| formula | space group | case | method | remark | carbon-13 contact hyperfine coupling [MHz] | ¹³C anisotropic hyperfine parameter b (A∥ = a + 2b) [MHz] | spin-up minus spin-down electron count in the atom's Voronoi cell [electrons] | s-orbital spin population in the atom's PAW sphere [electrons] | local p-channel spin population (PAW-sphere projection) [electrons] |
|---|---|---|---|---|---|---|---|---|---|
| 4H-silicon carbide | - | complex of a silicon-on-carbon antisite defect and oxygen at the carbon position, 4H polytype, charge +1, spin 1/2, on the hexagonal site of C and the quasi-cubic site of C, about Cs symmetry, nucleus: C with 4 Si at 1.87 to 1.88 Å, 1.87 Å from the atom with the most spin | HSE06 | this charge is never the stable one | 9.58 | 3.66 | 0.042 | 0.002 | 0.011 |
| C | Fd-3m | Ni on C's site, charge 0, spin 1, about C3v symmetry, nucleus: C with 4 C at 1.53 to 1.55 Å, 3.85 Å from the atom with the most spin, mean of 3 alike | HSE06 | - | 7.75 | 1.20 | 0.016 | 0.002 | 0.010 |